Q: What does GGA-PBEsol give for HfO$_{6}$Pb$_{2}$Ti in No. 44?
A: The lowest Γ-point phonon frequency excluding acoustic modes (imaginary reported as negative) is -59.95 cm⁻¹, the ⟨ε$_{∞}$⟩ is 6.876 and the static refractive index n(0) averaged over directions is 2.622.

Task: estimate the GGA-PBEsol result for rock-salt LaP in Fm-3m (-1.2% biaxial strain in the (001) plane) (remark: without LO-TO splitting).
Answer: highest phonon wavenumber at q = 0 (without LO–TO splitting) 189 cm⁻¹

Task: estimate the GGA-PBEsol result for AlBaGe in No. 187 (+2.25% biaxial strain in the (0001) plane).
Answer: density of states within about 0.2 eV of the Fermi energy 0.573 states/eV per atom, Fermi-surface average of v$_{F}$ 4.636 10⁵ m/s, E$_{strained}$ − E$_{unstrained}$ 10.08 meV atom⁻¹ and mean in-plane stress σ$_{∥}$ (positive = tensile) 2.393 GPa

Q: What does GGA-PBE give for WGe$_{2}$ (tungsten digermanide) in No. 139 (+0.5% biaxial strain in the (100) plane)?
A: The lowest Γ-point phonon frequency excluding acoustic modes (imaginary reported as negative) is 161.5 cm⁻¹.